Simulation summary

We ran r2SCAN+rVV10 on a wurtzite Al$_{0.67}$Sc$_{0.33}$N(0001) capacitor with short-circuited Mo(110) electrodes (8 cation planes thick, ordered alloy with zigzag chains of the rarer cation, bcc Mo strained to fit the film, abrupt single-domain model, with Al in place of all the outermost cations at its top interface, polarized toward the top interface, at the interface that the polarization points away from) (remark: not checked against measurements) and found that its surface density of contacts between the film's N and the electrode's Mo is 19.3 per nm², its shortest contact distance between film N and electrode Mo atoms is 2.07 Å, its ⟨d⟩ of N(film)–Mo(electrode) contacts is 2.33 Å, its surface density of contacts between the film's Al and the electrode's Mo is 13.3 per nm², its shortest contact distance between film Al and electrode Mo atoms is 2.66 Å and its ⟨d⟩ of Al(film)–Mo(electrode) contacts is 2.92 Å.